At the r2SCAN level, a (10-10)-oriented Fe<sub>6</sub>Co surface in R-3m, #166 shows a vacuum work function of 4.11 eV.
According to r2SCAN, a (411)-oriented VRh<sub>4</sub>Pt<sub>4</sub> surface in I4/mmm, #139 has a vacuum work function of 5.04 eV.
At the r2SCAN level, a (310)-oriented V<sub>4</sub>Zn<sub>5</sub> surface in I4/mmm, #139 shows a vacuum work function of 3.66 eV.
According to r2SCAN, a (10-10)-oriented hexagonal PtPb surface has a vacuum work function of 4.10 eV.
At the r2SCAN level, a (601)-oriented Fe<sub>8</sub>Co<sub>2</sub>Si surface in C2/m, #12 shows a vacuum work function of 4.81 eV.
According to r2SCAN, a (100)-oriented rock salt YBi surface has a vacuum work function of 3.95 eV.
At the r2SCAN level, a (100)-oriented Tb<sub>3</sub>Au<sub>3</sub>Ga<sub>8</sub> surface in Immm, #71 shows a vacuum work function of 4.27 eV.
According to r2SCAN, the (112) surface of Nb4NiGe in I422 (no spin) has a vacuum work function of 4.01 eV.